LDA gives the (11-20) surface of PbSn2S3 (P-3m1) (slab thickness = 4.1 Å) an ionization potential (IP) of 5.0 eV.

r2SCAN gives the (100) surface of GaAl2As3 (Pmn2_1) (slab thickness = 12.1 Å) an ionization potential (IP) of 5.5 eV.